Simulation summary

crystal, symmetry, case, theory, remark, result
CuPt-ordered In2SbAs, -, -, r²SCAN+rVV10, -, G 24.5 GPa; tensile modulus 63.3 GPa; lateral contraction ratio ν 0.30; volumetric mass density 5.64 g/cm3; bulk modulus 51.5 GPa; A_U 0.67
IrGa3, Imm2, -, DFT (r2SCAN), -, N_5d(E_F) of Ir in states/(eV·Ir atom) 0.18; N_4s(E_F) of Ga in states/(eV·Ga atom) 0.014; N_4p(E_F) of Ga in states/(eV·Ga atom) 0.068
Li2(BH4)(NH2), R-3, -, DFT (r2SCAN), -, bandgap pressure coefficient α_P 10.3 meV/GPa; calculated V(dE_g/dV) -0.14 eV; calculated dE_g^dir/d ln V -0.08 eV; bulk modulus 14.1 GPa
LiFeGe2O6, C2/c, -, r²SCAN+U, -, m_e* 22.00 m₀
CoMnTe2, P-4m2, -, r²SCAN+rVV10, -, K_0 20 GPa
ErHg2, P6/mmm, -, DFT (r2SCAN), -, formation energy per atom -0.46 eV atom⁻¹
TaCuZn2, P4/mmm, -, DFT (r2SCAN), -, K_0 153 GPa
Mn3(PO4)2, P21/c, -, hybrid DFT (HSE06), -, magnitude of the largest Mn magnetic moment within atomic spheres 4.29 μ_B
C3H3KO3, P21/c, -, r²SCAN+rVV10, -, Pugh's ductility index (B/G) 2.68; longitudinal sound velocity 3.80 km s⁻¹; sound velocity v_T (shear mode) 1.90 km s⁻¹; mean sound velocity v_m 2.13 km s⁻¹; Debye temperature 276 K; lower limit of lattice thermal conductivity 0.80 W m-1 K-1
BaAc2NpN5, Immm, -, hybrid DFT (HSE06), -, calculated E_g^dir 1.47 eV; calculated fundamental gap including spin–orbit effects 1.03 eV; calculated minimum direct band gap with spin-orbit coupling 1.35 eV
Nb2In5, P4/mbm, -, DFT (r2SCAN), "metallic, and in good metals electrons carry most of the heat", Pugh's ductility index (B/G) 1.62; longitudinal sound velocity 4.68 km s⁻¹; sound velocity v_T (shear mode) 2.73 km s⁻¹; mean sound velocity v_m 3.02 km s⁻¹; Debye temperature 323 K; lower limit of lattice thermal conductivity 0.73 W m-1 K-1
Ta2Co3Ni3, Pmmm, -, DFT (r2SCAN), -, d ln μ/d ln V of the magnetic moment μ 3.06; bulk modulus 251 GPa
Sr2VO3(PO4), Cm, -, DFT (r2SCAN), -, V_zz(Sr) 6.17 ×10²¹ V/m²; asymmetry parameter η of the Sr EFG tensor 0.50; magnitude of e²qQ/h at the Sr site 45.5 MHz; Sr NQR frequency ν_NQR (highest line) 7.43 MHz; V_zz(V) 3.29 ×10²¹ V/m²; asymmetry parameter η of the V EFG tensor 0.11
SbOCl, P21/c, 121Sb Mössbauer spectrum, DFT (r2SCAN), -, mean IS (vs. InSb) -5.08 mm/s
SrRh2SnSb, P4/nmm, -, DFT (r2SCAN), -, atomic volume 22.2 Å^3/atom
Sc2PtGa8, P4/mmm, -, DFT (r2SCAN), "metallic, and in good metals electrons carry most of the heat", Pugh's ductility index (B/G) 2.50; longitudinal sound velocity 4.38 km s⁻¹; sound velocity v_T (shear mode) 2.24 km s⁻¹; mean sound velocity v_m 2.51 km s⁻¹; Debye temperature 289 K; lower limit of lattice thermal conductivity 0.74 W m-1 K-1